DFT results

Q: What does DFT-PBE give for a (010)-oriented surface of orthorhombic TlTaS₃ (Pnma, No. 62) (t_film = 3.5 Å)?
A: The mean nearest-neighbour (NN) spacing is 2.408 Å, the height difference between the highest and lowest nuclei in the film is 2.764 Å and the shortest interatomic contact is 2.234 Å.

Task: estimate the r2SCAN+D3(BJ) result for a sheet of rhombohedral GaTe (gallium monotelluride) (R3m, No. 160) (3 layers thick).
Answer: mean nearest-neighbour (NN) spacing 2.546 Å, out-of-plane distance between the outermost atoms 21.90 Å and average interlayer spacing 8.477 Å

Q: What does DFT-PBE give for the (11-20) surface of TaCu (P-6m2) (8.4 Å film)?
A: The mean nearest-neighbour (NN) spacing is 2.607 Å, the height difference between the highest and lowest nuclei in the film is 6.733 Å and the shortest interatomic contact is 2.540 Å.

Task: estimate the DFT-r2SCAN result for a (112̄0)-oriented surface of alpha-silver gallate (R3̄m, No. 166) (t_film = 6.0 Å).
Answer: mean nearest-neighbour (NN) spacing 1.933 Å, height difference between the highest and lowest nuclei in the film 4.647 Å and shortest interatomic contact 1.838 Å

Q: What does DFT-PBEsol give for a (101̄0)-oriented surface of hexagonal close-packed metallic silver (t_film = 14.9 Å)?
A: The mean nearest-neighbour (NN) spacing is 2.830 Å, the height difference between the highest and lowest nuclei in the film is 13.03 Å and the shortest interatomic contact is 2.798 Å.

Task: estimate the DFT-PBEsol result for a (100)-oriented surface of tetragonal CoNiSi₄ (P4/nmm, No. 129) (t_film = 3.8 Å).
Answer: mean nearest-neighbour (NN) spacing 2.283 Å, height difference between the highest and lowest nuclei in the film 2.030 Å and shortest interatomic contact 2.263 Å

Q: What does DFT-PBEsol give for the (010) surface of Nb2AsP (Imm2) (6.8 Å film)?
A: The mean nearest-neighbour (NN) spacing is 2.494 Å, the height difference between the highest and lowest nuclei in the film is 5.550 Å and the shortest interatomic contact is 2.450 Å.

Task: estimate the DFT-PBEsol result for the (001) surface of Ti2SiGe3 (P2/c) (6.5 Å film).
Answer: mean nearest-neighbour (NN) spacing 2.587 Å, height difference between the highest and lowest nuclei in the film 4.682 Å and shortest interatomic contact 2.439 Å

Q: What does rev-vdW-DF2 give for a sheet of monoclinic CoIrCl₆ (C2, No. 5) (2 layers thick)?
A: The mean nearest-neighbour (NN) spacing is 2.269 Å, the out-of-plane distance between the outermost atoms is 8.220 Å and the average interlayer spacing is 5.648 Å.

Task: estimate the DFT-PBEsol result for a (010)-oriented surface of orthorhombic WSiGe (Pmmn, No. 59) (t_film = 8.0 Å).
Answer: mean nearest-neighbour (NN) spacing 2.591 Å, height difference between the highest and lowest nuclei in the film 6.914 Å and shortest interatomic contact 2.510 Å

Q: What does DFT-PBEsol give for a (110)-oriented surface of L10 iron palladium (t_film = 9.4 Å)?
A: The mean nearest-neighbour (NN) spacing is 2.576 Å, the height difference between the highest and lowest nuclei in the film is 7.578 Å and the shortest interatomic contact is 2.533 Å.

Q: What does DFT-PBEsol give for a (100)-oriented surface of monoclinic Cd₂ZnS₃ (C2, No. 5) (t_film = 18.0 Å)?
A: The mean nearest-neighbour (NN) spacing is 2.371 Å, the height difference between the highest and lowest nuclei in the film is 16.45 Å and the shortest interatomic contact is 2.255 Å.

Q: What does DFT (LDA) give for a (100) film of WNb (t ≈ 10 Å, outermost Nb atoms replaced with Ta)?
A: The mean nearest-neighbour (NN) spacing is 2.668 Å, the out-of-plane distance between the outermost atoms is 7.827 Å and the separation between a replacement atom and the closest atom in the rest of the thin film is 2.711 Å.

Task: estimate the DFT-PBEsol result for a (010)-oriented surface of orthorhombic MgZnO₂ (Pmc2₁, No. 26) (t_film = 11.2 Å).
Answer: mean nearest-neighbour (NN) spacing 1.931 Å, height difference between the highest and lowest nuclei in the film 9.340 Å and shortest interatomic contact 1.888 Å

Task: estimate the DFT (LDA) result for the (100) surface of TaAs (I41md) (6.8 Å film).
Answer: mean nearest-neighbour (NN) spacing 2.535 Å, height difference between the highest and lowest nuclei in the film 5.549 Å and shortest interatomic contact 2.441 Å

Task: estimate the DFT-PBEsol result for a (101̄1)-oriented surface of rhombohedral PdNi₄ (R3̄m, No. 166) (t_film = 6.6 Å).
Answer: mean nearest-neighbour (NN) spacing 2.394 Å, height difference between the highest and lowest nuclei in the film 5.658 Å and shortest interatomic contact 2.354 Å